Compound; Space group; Case; Theory; Result
TiSiO4; I41/amd; no spin; PBE; atomic volume 9.9 Å³ per atom
KCoO2; #122; -; r2SCAN linear response, mean field; Néel temperature in the mean-field approximation (linear response) 845 K
K2LaIO6; P-31c; -; r²SCAN; E_form -1.79 eV per atom
Pb3(AsO4)2; C2; -; r²SCAN; net spin moment 0.00 Bohr magnetons per atom
Eu3Lu4O9; #12; -; r²SCAN; K_0 134 GPa
Li3Ag3Mn2Cl10; #12; -; r2SCAN+U+rVV10; E_form -1.42 eV per atom
LiCu2F6; P42/mnm; -; r²SCAN; "largest site-resolved magnetic moment 1.07 Bohr magnetons; magnetisation μ_0M 0.00 T"
Cs3Co2Fe3O10; #122; -; r2SCAN+U; "largest site-resolved magnetic moment 3.57 Bohr magnetons; magnetisation μ_0M 0.00 T; ferromagnetic stabilization energy relative to the lowest competing magnetic order -559 meV per magnetic atom"
La3Sb; #221; -; PBE; "ρ_calc 7.12 g/cm³; energy relative to competing phases 57 meV atom⁻¹; atomisation energy per atom 4.47 eV per atom; N(E_F) 1.22 per eV per atom"
CsCrTe; #129; -; r2SCAN+rVV10; "ρ_calc 5.20 g/cm³; energy relative to competing phases 147 meV atom⁻¹; atomisation energy per atom 2.97 eV per atom"
ZrSiTe; #129; -; HSE06+D3; E_form -1.03 eV per atom
Ba2Al5; #63; -; PBE; net spin moment 0.00 Bohr magnetons per atom
Sc2Sb3Te3I9; P31m; -; r2SCAN+rVV10; E_form -0.81 eV per atom
ZnBe5N4; P-3m1; -; r²SCAN; net spin moment 0.00 Bohr magnetons per atom
Sn2SF2; #44; -; rev-vdW-DF2; theoretical band gap 0.91 eV
Na5TlS4; P21212; -; HSE06; theoretical minimum direct energy gap 2.37 eV